Calculated properties

r2SCAN on r2SCAN+rVV10 geometries run on SiO2 glass, one Cl2 molecule (remark: not checked against measurements; a learned potential made the glass) finished: barrier to permeation (highest point of the easiest path through the glass, relative to the free gas, median over 5 cells) = 1.70 eV, barrier to diffusion (highest point of the easiest path through the glass, relative to the lowest site, median over 5 cells) = 1.88 eV